Calculations on TiTaNi4 [F-43m] with PBE yield a lattice constant a of 6.737 Å.

Calculations on Ru [Fm-3m] with PBE yield a lattice constant a of 3.813 Å, a density of 12.11 g/cm³, a mean distance to the nearest neighbour of 2.696 Å and a shortest distance between two atoms of 2.696 Å. In experiments on Ru (hcp, P63/mmc), the density is 12.3 g/cm³ (300 K).

With PBE, we obtain for C on the Ge site in germanium monosulfide (GeS) [R3m] (biaxial ε∥ = -3% on (0001), doping level 1/16) a lattice constant a of 3.684 Å, a lattice constant c of 10.73 Å, a mean distance from the doped site to its 3 nearest neighbours of 1.745 Å and a change in volume per atom of 1.039 %.

Calculations on I on the S site in CdHgSTe [R3m] (1 out of 7) with PBEsol yield a lattice constant a of 4.452 Å, a mean distance from the doped site to its 4 nearest neighbours of 3.112 Å and a change in volume per atom of 3.749 %.